Computed values

| Formula | Case | Functional | Remark | Result |
|---|---|---|---|---|
| HCHO* dissociation to HCO* + H* on the HfN(100) surface exposing both Hf and N | - | r²SCAN+rVV10//rev-vdW-DF2 | not checked against measurements; the program warned about an electronic state | ΔE_rxn (species adsorbed separately) 0.58 eV |
| amorphous SiO2 dried to 1.4 free OH per nm², with strained Si atoms exposed | reaction O-H* + Hf(NMe2)4 → O-Hf(NMe2)3* + HNMe2 (Hf(NMe2)4 = tetrakis(dimethylamido)hafnium) at a full inhibitor layer of butanethiol (bound by BuSH → C4H9S* + H*; 0.7 per nm²), 1.45 nm² supercell | rev-vdW-DF2//r²SCAN+rVV10 | not checked against measurements; one patch of a glass that a learned potential made; the slab has a lower form | E(adsorbed products) − E(separated reactants) -2.02 eV; reaction energy to the fully separated products, referenced to the separated reactants -1.47 eV |
| ring cleavage of surface-bound cyclo[C(CHC)CHCHCHCH] to give the open-chain species CHCHCHCHCCHC* on Ni(111) | - | optB88-vdW//rev-vdW-DF2 | not checked against measurements | ΔE_rxn (species adsorbed separately) 0.67 eV |
| decomposition of surface-bound BH3 to surface-bound BH2 and H on Ru(0001) with 11.8 coadsorbed F atoms per nm² | surface cell area 1.02 nm² | r²SCAN+rVV10//rev-vdW-DF2 | not checked against measurements | ΔE_rxn (species adsorbed separately) 0.58 eV |
| reaction Ir(cod)(Cp)* → Ir(Cp)* + cod* on Ir(211) | cod: 1,5-cyclooctadiene | r²SCAN+rVV10//rev-vdW-DF2 | this method puts whole depositions too far uphill | ΔE_rxn (species adsorbed separately) -3.88 eV |
| the reaction Mo(CH2CHCH2)4* + O* → Mo(CH2CHCH2)3* + CH2CH(CH2)O* on Mo(110) | - | r²SCAN+rVV10//rev-vdW-DF2 | this method puts whole depositions too far uphill | ΔE_rxn (species adsorbed separately) -2.62 eV |
| clean (111) facet of Cu | reaction Ru(EtCp)2 → Ru(EtCp)* + EtCp* (Ru(EtCp)2 = bis(ethylcyclopentadienyl)ruthenium) at a full inhibitor layer of trichloro(propyl)silane (bound by Si(nPr)Cl3 → SiC3H7Cl2* + Cl*; 2.0 per nm²), less one molecule per cell,, 1.48 nm² supercell | optB88-vdW//r²SCAN+rVV10 | not checked against measurements; the inhibitors move aside, over an unknown barrier | E(adsorbed products) − E(separated reactants) -0.53 eV |
| H-precovered 4H-SiC(0001) surface with bilayer steps, bare only where the reaction needs open sites | reaction SiH2Cl* + H* → SiH2* + HCl(g) (elimination from an adsorbed fragment; the group's Cl leaves with the other site's H, and its Si atom bonds to that site) at an atom of a step's edge and a top atom bonded to it (C-SiH2Cl and Si-H), 2.62 nm² surface cell | ωB97M-V//r²SCAN+rVV10 | not checked against measurements; the initial surface has a lower form | ΔE_rxn (separated products) 2.73 eV; reaction energy to the adsorbed products, before desorption 2.55 eV |
| reaction Ti(CH3NCH2)(N(CH3)2)* → Ti(N(CH3)2)* + CH3NCH2* on Si/Ti-terminated C54-TiSi2(131) (axes a < b < c) | - | RPBE//rev-vdW-DF2 | this method puts whole depositions too far uphill | ΔE_rxn (species adsorbed separately) 1.04 eV |
| ScCl2* + H* → ScCl* + HCl* step on the (111) surface of Al3Sc with mixed Al/Sc termination | - | rev-vdW-DF2 | this method puts whole depositions too far uphill | ΔE_rxn (species adsorbed separately) 2.67 eV |
| amorphous HfO2 with 6.7 OH per 100 Å² of surface | reaction O-[C3H9Si]* + HfCp2Cl2 → O-Hf(C5H5)2Cl* + [C3H9Si]Cl (HfCp2Cl2 = dichlorobis(cyclopentadienyl)hafnium) at a full inhibitor layer of (dimethylamino)trimethylsilane (bound by SiMe3(NMe2) + H* → SiC3H9* + C2H7N; 2.5 per nm²), 1.19 nm² supercell | ωB97M-V//r²SCAN+rVV10 | not checked against measurements; one patch of a glass that a learned potential made | reaction energy to the fully separated products, referenced to the separated reactants 0.08 eV |
| splitting of chemisorbed CH2NCH into adsorbed CHNCH and a hydrogen adatom on Si-terminated MoSi2(112) with the tetragonal structure | - | r²SCAN+rVV10//rev-vdW-DF2 | not checked against measurements; the surface itself rearranges | ΔE_rxn (species adsorbed separately) 0.32 eV |
| CHCCCH2CHC* → CHCCCHCHC* + H* on Rh(211) | - | rev-vdW-DF2 | not checked against measurements | ΔE_rxn (species adsorbed separately) -0.10 eV |
| hydroxylated m-ZrO2(-111) with 4.5 bridging OH/nm² | reaction MoCl5 → MoCl4* + Cl*, 1.33 nm² supercell | ωB97M-V//r²SCAN+rVV10 | not checked against measurements; other bonds change too | E(adsorbed products) − E(separated reactants) -4.02 eV |
| surface-fluorinated α-Al2O3(0001), 15.3 F nm⁻² | ligand transfer F* + SiCl4 → Cl* + SiFCl3, which hands Cl to a top Al atom (originally bonded to 3 O and 3 F), 1.37 nm² surface cell | ωB97M-V//r²SCAN+rVV10 | not checked against measurements; a surface atom is also pulled from its site; the product has a lower form | energy of the separated products relative to the separated reactants 2.22 eV; product desorption energy 0.50 eV |
| clean (110) facet of W | reaction MoF6 → MoF5* + F* at a full inhibitor layer of butanethiol (bound by BuSH → C4H9* + S* + ½ H2; 2.7 per nm²), 1.48 nm² supercell | rev-vdW-DF2//r²SCAN+rVV10 | not checked against measurements; the inhibitors move aside, over an unknown barrier | E(adsorbed products) − E(separated reactants) -1.98 eV |
| step in which adsorbed Al(C2H5)3 and adsorbed RhCl(CO)2 react to give adsorbed Al(C2H5)3Cl and adsorbed Rh(CO)2 on Al/Rh-terminated RhAl(110) | - | RPBE//rev-vdW-DF2 | this method puts whole depositions too far uphill | ΔE_rxn (species adsorbed separately) -0.51 eV |
| reaction SiI2* → SiI* + I* on Ru/Si-terminated CsCl-type RuSi(110) | - | RPBE//rev-vdW-DF2 | not checked against measurements | ΔE_rxn (species adsorbed separately) -0.69 eV |
| otherwise H-covered Si(001)-2×1 | reaction AsH2* + H* → AsH* + H2(g) (elimination from an adsorbed fragment; the group's H leaves with the other site's H, and its As atom bonds to that site) at the two atoms of one dimer (Si-AsH2 and Si-H), 2.36 nm² cell | r²SCAN+rVV10 | not checked against measurements | ΔE_rxn (separated products) 0.93 eV; reaction energy to the adsorbed products, before desorption 0.88 eV; desorption energy of the gaseous product 0.05 eV |
| reaction of adsorbed NH3 with adsorbed Br to form adsorbed NH2 and HBr on the N-terminated (10-11) surface of ε-TaN | - | rev-vdW-DF2 | not checked against measurements | ΔE_rxn (species adsorbed separately) 1.50 eV |
| H-covered Si(001)-2×1, with its top layer of Ge | reaction H* + H* → H2(g) (recombinative desorption; both atoms leave one Ge atom) with both atoms from the first of two neighbouring top atoms that aren't dimerised (GeH-H and GeH-H), 2.36 nm² surface cell | RPBE//r²SCAN+rVV10 | not checked against measurements | ΔE_rxn (separated products) 0.47 eV; reaction energy to the adsorbed products, before desorption 0.95 eV |
| decomposition of SiH2Cl2* to SiH2Cl* + Cl* over silicon-terminated NbSi2(10-12) with preadsorbed iodine (5.2 atoms/nm²) | surface cell area 1.53 nm² | r²SCAN+rVV10//rev-vdW-DF2 | not checked against measurements; the surface itself rearranges | ΔE_rxn (species adsorbed separately) -0.59 eV |
| dissociation of adsorbed CHCHC to adsorbed CHC and CH on Si-terminated TiSi(210) (lattice constants b < c < a) | - | optB88-vdW//rev-vdW-DF2 | not checked against measurements | ΔE_rxn (species adsorbed separately) 0.61 eV |
| (110)-oriented tantalum with a clean surface | etch step HBr(g) → Br (on 3 Ta) + H (on 3 Ta) (HBr breaking its H-Br bond), 1.23 nm² surface cell | RPBE//r²SCAN+rVV10 | not checked against measurements | reaction energy from the separated reactants to the product -2.92 eV |
| reaction Ti(N(CH3)2)2(C2H4)Cl* → Ti(N(CH3)2)2Cl* + C2H4* on Al-terminated Al3Ti(110) | - | rev-vdW-DF2 | this method puts whole depositions too far uphill | ΔE_rxn (species adsorbed separately) -0.12 eV |
| Cp(ads) → cyclo[CCHCHCHCH](ads) + H(ads) on the Si-terminated (111) surface of CoSi2 | - | RPBE//rev-vdW-DF2 | not checked against measurements | ΔE_rxn (species adsorbed separately) -0.15 eV |
| beta-Si3N4 (0001) surface bearing 6.0 NH2 and 6.0 NH per nm² | etch step (*N)2(*NH)SiF + CHF3(g) → (*N)2SiF2 + *NH(CHF2) (CHF3 breaking the Si-N back bond (to *NH)), 1.50 nm² surface cell | HSE06-D3(BJ)//r²SCAN+rVV10 | not checked against measurements; other bonds change too | ΔE_rxn (separated reactants → product, most favourable site found) 2.29 eV |
| fragmentation of surface-bound CH3NH into surface-bound CH3 and NH on the (001) face of beta-Mo2N terminated by molybdenum and nitrogen | - | rev-vdW-DF2 | not checked against measurements | ΔE_rxn (species adsorbed separately) -0.50 eV |
| splitting of chemisorbed SiBr3I into adsorbed SiBr3 and an iodine adatom on Si-terminated WSi2(112) with the tetragonal structure | - | optB88-vdW//rev-vdW-DF2 | not checked against measurements; an adsorbate has partly split | ΔE_rxn (species adsorbed separately) -1.24 eV |